First-principles data

HfTi2Ir2In3 (Amm2)
functional: r2SCAN
principal EFG component Vzz at the Ir site: 15.2 ×10²¹ V/m²
electric field gradient asymmetry η at the iridium nucleus: 0.34
magnitude of CQ(Ir): 299 MHz
highest Ir NQR frequency: 152 MHz

Ca2Ti3O8 (C2/m), Ca self-interstitial (Ca_i), in the growth regime where the defect forms most readily
functional: r2SCAN with HSE06 band edges
remark: further charges may be stable
formation energy (EF = Eg/2): -0.64 eV